Calculated properties

Formula & Space group & Case & Theory & Density of states N(E) averaged over approximately EF ± 0.4 eV [states/eV per atom] \\
\hline
BiSnLa6 & P4/mmm & Mg_{Sn} center, 1 in 4 & DFT-HSE06 & 1.029 \\
InCr4GeC2 & P-6m2 & - & HISS & 0.285 \\